{"compound": "a Si dangling bond (backed by two Ge and one Si) near the interface of HfO2/SiO2 on Si0.75Ge0.25(001) strained to Si", "system": "0.6 Å into the Si0.75Ge0.25 from interface 4, the lower (001) face of Si0.75Ge0.25 against SiO2, total charge -1, reaction: Si-H + H in a bond of the channel → bare Si + H2", "method": "HISS", "remark": "one path at one site in one model; the bonds that change differ from those named; the same calculation in HSE06 missed its lab check", "energy of the initial state relative to the neutral dangling bond alone, H2 in the gas and an electron at the conduction edge of Si0.75Ge0.25 [eV]": -0.85, "energy of the transition state relative to the neutral dangling bond alone, H2 in the gas and an electron at the conduction edge of Si0.75Ge0.25 [eV]": 0.43, "energy of the final state relative to the neutral dangling bond alone, H2 in the gas and an electron at the conduction edge of Si0.75Ge0.25 [eV]": -0.04}
{"compound": "SiO2 on Si0.75Ge0.25(001) strained to Si", "system": "Si dangling bond (backed by two Si and one Ge, a model of the Pb1 centre) near the interface, 1.0 Å into the Si0.75Ge0.25 from interface 1, total charge -1, reaction: Si-H + H in a bond of the channel → bare Si + H2", "method": "HISS", "remark": "one path at one site in one model; the bonds that change differ from those named; the reactants have a lower arrangement; the same calculation in HSE06 missed its lab check", "energy of the initial state relative to the neutral dangling bond alone, H2 in the gas and an electron at the conduction edge of Si0.75Ge0.25 [eV]": -0.12}